Task: estimate the DFT-r2SCAN result for Ga$_{3}$RuHf$_{2}$ (space group No. 194).
Answer: Hf 5d orbital occupancy per atom 3.0, hafnium 5d band centre (filled states only, Fermi level at zero) -2.37 eV, Ru 4d orbital occupancy per atom 7.3, ruthenium 4d band centre (filled states only, Fermi level at zero) -2.78 eV, Ga 4s orbital occupancy per atom 0.9 and gallium 4s band centre (filled states only, Fermi level at zero) -7.66 eV

Task: estimate the DFT-r2SCAN result for Ba6HfO8 (space group Fm-3m).
Answer: Ba 5p orbital occupancy per atom 5.9, occupied Ba 5p band center relative to the valence band maximum -10.96 eV, Hf 5d orbital occupancy per atom 1.8, occupied Hf 5d band center relative to the valence band maximum -1.97 eV, O 2p orbital occupancy per atom 5.3 and occupied O 2p band center relative to the valence band maximum -1.14 eV

Task: estimate the r2SCAN+rVV10 result for cadmium dichloride (CdCl$_{2}$) (space group No. 164).
Answer: Cd 4d orbital occupancy per atom 10, occupied Cd 4d band center relative to the valence band maximum -6.32 eV, Cl 3p orbital occupancy per atom 5.6 and occupied Cl 3p band center relative to the valence band maximum -1.32 eV

Task: estimate the r2SCAN+U result for TlLa2NiO6 (space group P21/c).
Answer: La 4f orbital occupancy per atom 0.2, occupied La 4f band center relative to the valence band maximum -2.17 eV, Ni 3d orbital occupancy per atom 8.0, occupied Ni 3d band center relative to the valence band maximum -3.60 eV, O 2p orbital occupancy per atom 4.9 and occupied O 2p band center relative to the valence band maximum -2.51 eV

Q: What does DFT-r2SCAN give for AlMgAg$_{2}$S$_{4}$ (space group No. 82)?
A: The Ag 4d orbital occupancy per atom is 9.7, the silver 4d band centre (filled states only, Fermi level at zero) is -3.10 eV, the Al 3p orbital occupancy per atom is 1.6, the S 3p orbital occupancy per atom is 5.0 and the sulfur 3p band centre (filled states only, Fermi level at zero) is -2.55 eV.

Task: estimate the DFT-r2SCAN result for Y3ScIn2 (space group Cmmm).
Answer: Y 4d orbital occupancy per atom 2.1, yttrium 4d band centre (filled states only, Fermi level at zero) -1.38 eV, Sc 3d orbital occupancy per atom 1.6, scandium 3d band centre (filled states only, Fermi level at zero) -0.90 eV, In 5s orbital occupancy per atom 1.2 and indium 5s band centre (filled states only, Fermi level at zero) -5.60 eV

Task: estimate the DFT-r2SCAN result for Zn$_{4}$AuIr$_{3}$ (space group No. 139).
Answer: Ir 5d orbital occupancy per atom 8.5, iridium 5d band centre (filled states only, Fermi level at zero) -2.33 eV, Au 5d orbital occupancy per atom 9.7, gold 5d band centre (filled states only, Fermi level at zero) -5.25 eV, Zn 3d orbital occupancy per atom 10 and zinc 3d band centre (filled states only, Fermi level at zero) -7.11 eV

Task: estimate the DFT-r2SCAN result for EuCsTe$_{3}$O$_{8}$ (space group No. 2).
Answer: Te 5s orbital occupancy per atom 1.3, occupied Te 5s band center relative to the valence band maximum -8.08 eV, Te 5p orbital occupancy per atom 1.9, occupied Te 5p band center relative to the valence band maximum -4.21 eV, O 2p orbital occupancy per atom 5.0 and occupied O 2p band center relative to the valence band maximum -2.47 eV

Q: What does r2SCAN+rVV10 give for BeAgKCl$_{4}$ (space group No. 11)?
A: The K 3p orbital occupancy per atom is 6.0, the occupied K 3p band center relative to the valence band maximum is -12.20 eV, the Ag 4d orbital occupancy per atom is 9.9, the occupied Ag 4d band center relative to the valence band maximum is -1.27 eV, the Cl 3p orbital occupancy per atom is 5.5 and the occupied Cl 3p band center relative to the valence band maximum is -2.40 eV.

Task: estimate the DFT-r2SCAN result for Ga$_{3}$Pd$_{4}$La$_{2}$Ca (space group No. 115).
Answer: La 5d orbital occupancy per atom 2.0, lanthanum 5d band centre (filled states only, Fermi level at zero) -2.28 eV, La 4f orbital occupancy per atom 0.2, lanthanum 4f band centre (filled states only, Fermi level at zero) -1.91 eV, Pd 4d orbital occupancy per atom 9.3 and palladium 4d band centre (filled states only, Fermi level at zero) -3.34 eV

Task: estimate the DFT-r2SCAN result for CrW$_{2}$Ti (space group No. 216).
Answer: Ti 3d orbital occupancy per atom 2.9, titanium 3d band centre (filled states only, Fermi level at zero) -1.71 eV, W 5d orbital occupancy per atom 5.0, tungsten 5d band centre (filled states only, Fermi level at zero) -2.33 eV, Cr 3d orbital occupancy per atom 5.1 and chromium 3d band centre (filled states only, Fermi level at zero) -1.72 eV

Task: estimate the DFT-r2SCAN result for Cu$_{3}$IrNi$_{12}$ (space group No. 123).
Answer: Ni 3d orbital occupancy per atom 8.8, nickel 3d band centre (filled states only, Fermi level at zero) -2.07 eV, Ir 5d orbital occupancy per atom 8.1, iridium 5d band centre (filled states only, Fermi level at zero) -3.65 eV, Cu 3d orbital occupancy per atom 9.7 and copper 3d band centre (filled states only, Fermi level at zero) -3.02 eV

Task: estimate the DFT-r2SCAN result for CuLa$_{4}$O$_{7}$ (space group No. 12).
Answer: O 2p orbital occupancy per atom 4.8 and occupied O 2p band center relative to the valence band maximum -2.45 eV

Q: What does DFT-r2SCAN give for Mn$_{2}$Sc$_{2}$C$_{3}$ (space group No. 12)?
A: The Sc 3d orbital occupancy per atom is 1.8, the Mn 3d orbital occupancy per atom is 5.7, the manganese 3d band centre (filled states only, Fermi level at zero) is -2.96 eV, the C 2p orbital occupancy per atom is 3.4 and the carbon 2p band centre (filled states only, Fermi level at zero) is -3.78 eV.

Q: What does DFT-r2SCAN give for Al$_{4}$Ga$_{2}$Ca (space group No. 136)?
A: The Ga 4s orbital occupancy per atom is 1.1, the gallium 4s band centre (filled states only, Fermi level at zero) is -6.75 eV, the Ga 4p orbital occupancy per atom is 2.6, the gallium 4p band centre (filled states only, Fermi level at zero) is -3.27 eV, the Al 3p orbital occupancy per atom is 2.1 and the aluminum 3p band centre (filled states only, Fermi level at zero) is -4.24 eV.

Task: estimate the DFT-r2SCAN result for IrMgY$_{2}$ (space group No. 123).
Answer: Y 4d orbital occupancy per atom 2.2, yttrium 4d band centre (filled states only, Fermi level at zero) -2.13 eV, Ir 5d orbital occupancy per atom 8.1 and iridium 5d band centre (filled states only, Fermi level at zero) -2.61 eV

Task: estimate the r2SCAN+U result for Cs2NaPuBr5 (space group Cmc21).
Answer: Cs 5p orbital occupancy per atom 6.0, occupied Cs 5p band center relative to the valence band maximum -10.27 eV, Pu 6d orbital occupancy per atom 1.1, Pu 5f orbital occupancy per atom 6.0, occupied Pu 5f band center relative to the valence band maximum -0.41 eV and Br 4p orbital occupancy per atom 5.6

Q: What does r2SCAN+U+rVV10 give for PtCuCl$_{5}$ (space group No. 15)?
A: The Cu 3d orbital occupancy per atom is 9.7, the copper 3d band centre (filled states only, Fermi level at zero) is -1.71 eV, the Pt 5d orbital occupancy per atom is 8.1, the platinum 5d band centre (filled states only, Fermi level at zero) is -4.11 eV, the Cl 3p orbital occupancy per atom is 5.3 and the chlorine 3p band centre (filled states only, Fermi level at zero) is -3.11 eV.

Task: estimate the r2SCAN+rVV10 result for Bi$_{2}$Na$_{5}$K (space group No. 156).
Answer: K 3p orbital occupancy per atom 6.0, occupied K 3p band center relative to the valence band maximum -14.57 eV, Bi 6s orbital occupancy per atom 1.8, occupied Bi 6s band center relative to the valence band maximum -9.48 eV, Bi 6p orbital occupancy per atom 4.7 and occupied Bi 6p band center relative to the valence band maximum -0.85 eV

Q: What does DFT-r2SCAN give for CoZrGe$_{3}$ (space group No. 65)?
A: The Zr 4d orbital occupancy per atom is 3.1, the zirconium 4d band centre (filled states only, Fermi level at zero) is -2.45 eV, the Co 3d orbital occupancy per atom is 8.1, the cobalt 3d band centre (filled states only, Fermi level at zero) is -2.00 eV, the Ge 4s orbital occupancy per atom is 1.3 and the germanium 4s band centre (filled states only, Fermi level at zero) is -9.32 eV.

Task: estimate the DFT-r2SCAN result for Fe$_{14}$VGe (space group No. 65).
Answer: Ge 4p orbital occupancy per atom 3.4 and germanium 4p band centre (filled states only, Fermi level at zero) -4.62 eV

Q: What does DFT-r2SCAN give for LaYGa3 (space group Cmcm)?
A: The La 5d orbital occupancy per atom is 2.0, the lanthanum 5d band centre (filled states only, Fermi level at zero) is -1.74 eV, the La 4f orbital occupancy per atom is 0.1, the lanthanum 4f band centre (filled states only, Fermi level at zero) is -1.35 eV, the Y 4d orbital occupancy per atom is 1.8 and the yttrium 4d band centre (filled states only, Fermi level at zero) is -1.57 eV.

Task: estimate the DFT-r2SCAN result for InAu$_{2}$MgBa (space group No. 119).
Answer: Ba 5p orbital occupancy per atom 6.0, barium 5p band centre (filled states only, Fermi level at zero) -13.83 eV, Au 5d orbital occupancy per atom 9.7, gold 5d band centre (filled states only, Fermi level at zero) -4.80 eV, In 5s orbital occupancy per atom 1.6 and indium 5s band centre (filled states only, Fermi level at zero) -5.48 eV

Q: What does DFT-r2SCAN give for Sc$_{4}$GePSe$_{2}$ (space group No. 10)?
A: The P 3p orbital occupancy per atom is 4.1, the phosphorus 3p band centre (filled states only, Fermi level at zero) is -3.42 eV, the Se 4p orbital occupancy per atom is 4.8 and the selenium 4p band centre (filled states only, Fermi level at zero) is -4.61 eV.